First-principles data

At the r²SCAN level, NiMoP₈ (space group #163) shows a formation energy per atom of -0.3 eV per atom. At the r²SCAN level, CuNaO₂ (space group #12) shows a formation energy per atom of -1.2 eV per atom. At the r2SCANh level, Ca2FeIrO6 (space group P21/c) shows a formation energy per atom of -2.1 eV per atom. At the r²SCAN level, SnNi₅As (space group #123) shows a formation energy per atom of -0.2 eV per atom. At the r²SCAN level, stannite GaZn₂CuS₄ shows a formation energy per atom of -0.8 eV per atom. According to r2SCAN+U, MnAs₂O₆ (space group #162) has a formation energy per atom of -1.6 eV per atom. According to r²SCAN, CrCuTeO₆ (space group #34) has a formation energy per atom of -1.3 eV per atom. According to HSE06, Ba3FeO5 (space group Pnma) has a formation energy per atom of -2.3 eV per atom.